low-cristobalite SiO₂(101) carrying 4.9 single (Q³) SiOH groups per 100 Å², reaction O-Al(iBu)2* + NH3 → O-Al(iBu)(NH2)* + isobutane (co-reactant's ligand exchange; following O-H* + Al(iBu)3 → O-Al(iBu)2* + isobutane; the grafted Al is bonded to one O and one OH of the surface), simulation cell of area 1.63 nm²
functional: r²SCAN+rVV10
vibrational zero-point contribution to the energy barrier from the adsorbed state: -0.12 eV
zero-point vibrational energy (ZPVE) correction to the transition state energy with respect to the isolated reactants: 0.01 eV
zero-point energy correction to the reaction energy (separated reactants to separated products): 0.07 eV